Simulation summary

| Formula | Symmetry | System | Functional | Result | expt. |
|---|---|---|---|---|---|
| VNbMoP3 | R3, No. 146 | - | r²SCAN | length of lattice vector a 5.618 Å; length of lattice vector c 9.623 Å; density 6.301 g/cm3; mean nearest-neighbour distance 2.445 Å; shortest Nb nearest-neighbour distance 2.471 Å; longest Nb bond length in the first coordination shell 2.494 Å | - |
| Zr2Ta2SiGe | Imma, No. 74 | - | r²SCAN | length of lattice vector a 5.431 Å; cell parameter along the b axis 5.432 Å; length of lattice vector c 14.95 Å; density 9.712 g/cm3; mean nearest-neighbour distance 2.750 Å; shortest Zr nearest-neighbour distance 2.810 Å | - |
| SrAg5 | F-43m, No. 216 | at 0.5 GPa | r²SCAN | length of lattice vector a 7.922 Å; density 8.376 g/cm3; mean nearest-neighbour distance 2.951 Å; shortest Sr nearest-neighbour distance 3.286 Å; longest Sr bond length in the first coordination shell 3.430 Å; volume change -0.702 % | SrAg5 (hexagonal, P6/mmm) at ambient pressure: density = 8.16 g/cm³ |
| MgCdGe2As4 | I-4, No. 82 | at 2 GPa | HSE | length of lattice vector a 5.920 Å; length of lattice vector c 11.07 Å; density 4.981 g/cm3; mean nearest-neighbour distance 2.465 Å; shortest As nearest-neighbour distance 2.418 Å; longest As bond length in the first coordination shell 2.629 Å | - |
| GaSnSe3 | P-31m, No. 162 | biaxially strained by +1.5% in the (0001) plane | r²SCAN+D3(BJ) | length of lattice vector a 6.701 Å; length of lattice vector c 6.793 Å; density 5.347 g/cm3; mean nearest-neighbour distance 2.588 Å; shortest Se nearest-neighbour distance 2.568 Å; longest Se bond length in the first coordination shell 2.667 Å | - |
| WAlO4 | Cmmm, No. 65 | biaxially strained by +1.2% in the (010) plane | r²SCAN | length of lattice vector a 6.409 Å; cell parameter along the b axis 6.592 Å; length of lattice vector c 2.861 Å; density 7.551 g/cm3; mean nearest-neighbour distance 1.902 Å; shortest Al nearest-neighbour distance 1.885 Å | unstrained WAlO4 (C2/m): density = 7.69 g/cm³ (single crystal) |
| CdPbGeO4 | Pmc21, No. 26 | biaxially strained by +1.6% in the (100) plane | r²SCAN | length of lattice vector a 3.263 Å; cell parameter along the b axis 10.09 Å; length of lattice vector c 6.074 Å; density 7.580 g/cm3; mean nearest-neighbour distance 2.100 Å; shortest Ge nearest-neighbour distance 1.905 Å | - |
| Ca2PdCuP2 | P-6m2, No. 187 | - | GGA-PBEsol | length of lattice vector a 4.003 Å; length of lattice vector c 8.093 Å; density 4.614 g/cm3; mean nearest-neighbour distance 2.563 Å | - |